Simulation summary

Crystal & Case & Method & Remark & Kinetic isotope effect on the reverse rate constant, kH/kD, at 125 °C & Kinetic isotope effect on the reverse rate constant, kH/kD, at 400 °C \\
\hline
In dangling-bond defect (two In–P back bonds, one In–O) in the interfacial region of Al₂O₃ on In-terminated InP(001) & 0.4 Å into the InP from interface 2, the lower cation-terminated (001) face of InP against Al2O3, total charge 0, reaction: In• + NH3 → In-NH2 + H & r2SCAN + harmonic transition-state theory & one path at one site in one model; the released atom ends up bonded, not free; only H's modes are counted, with one too many at the saddle; no tunnelling; not checked against measurements & 1.3 & 1.1 \\